| compound | system | theory | remark | result |
|---|---|---|---|---|
| Si(100)-(2×1) surface with all dimers doubly occupied by Br (one per dimer atom) | recoil ejection of Br from the surface, outermost Br atom with 1 Br-Si bond to the surface, recoil along the outward surface normal, 1.18 nm² cell, 0 K | HSE06 on r²SCAN geometries | the same calculation in r2SCAN missed its lab check on differences between elements' cohesive energies | frozen-atom removal energy (to take neutral Br far away with every atom frozen) 3.45 eV |
| α-quartz SiO2(0001) with 9.7 F per nm² | recoil ejection of F from the surface, outermost F atom with 1 F-Si bond to the surface, recoil along the outward surface normal, 1.44 nm² cell, 0 K | HSE06 on r²SCAN geometries | not checked against measurements | frozen-atom removal energy (to take neutral F far away with every atom frozen) 6.87 eV |
| fluorinated monoclinic HfO2(-111) at a coverage of 18.3 F nm⁻² | recoil ejection of F from the surface, 1.31 nm² slab at 0 K, F launched along the outward normal from 0.78 Å below the top atom, 2 bonds to substrate Hf | HSE06 on r²SCAN geometries | not checked against measurements | frozen-atom removal energy (to take neutral F far away with every atom frozen) 7.00 eV |
| Si0.5Ge0.5(100)-(2×1), with one H on each dimer atom, then modified (added HF: 2.4 per nm²) | recoil ejection of SiF3 from the surface, kick along the outward normal to the group SiF3 as a whole, which has 1 Si-Ge bond to the surface and whose Si lies 1.01 Å below the highest atom, 1.22 nm² cell at 0 K | r²SCAN | not checked against measurements | frozen-atom removal energy (to take neutral SiF3 far away with every atom frozen) 2.96 eV |
| β-Si3N4(0001) with 6.0 NH2 and 6.0 NH per nm² | recoil ejection of NH2 from the surface, kick along the outward normal to the group NH2 as a whole, which has 1 N-Si bond to the surface and whose N lies 0.86 Å below the highest atom, 1.50 nm² cell at 0 K | RPBE on r²SCAN geometries | not checked against measurements | frozen-atom removal energy (to take neutral NH2 far away with every atom frozen) 4.37 eV |
| bare α-Al2O3(1-102) | recoil ejection of Al from the surface, 1.22 nm² slab at 0 K, Al launched along the outward normal from 0.41 Å below the top atom, 5 bonds to substrate O | RPBE on r²SCAN geometries | not checked against measurements | frozen-atom removal energy (to take neutral Al far away with every atom frozen) 14.09 eV |